Calculated properties

- ordered Sr0.5Ca0.5HfO3 (No. 44): r2SCAN total magnetic moment per atom 0.0 Bohr magnetons per atom
- SrTi2Bi2O (P4/mmm): r2SCAN total magnetic moment per atom 0.0 Bohr magnetons per atom
- Mg24Ni7VO32 (No. 221): r2SCAN+U total magnetic moment per atom 0.1 Bohr magnetons per atom
- CaGa2H2 (P-3m1): r2SCAN total magnetic moment per atom 0.0 Bohr magnetons per atom
- LiZr2Te4 (P2/m): r2SCAN+rVV10 total magnetic moment per atom 0.0 Bohr magnetons per atom
- LaPa15N16 (Im-3m): r2SCAN total magnetic moment per atom 0.0 Bohr magnetons per atom
- Sr12Mn6O23 (No. 2): r2SCAN+U+rVV10 total magnetic moment per atom 0.0 Bohr magnetons per atom
- La27Pt17Pb (No. 1): r2SCAN total magnetic moment per atom 0.0 Bohr magnetons per atom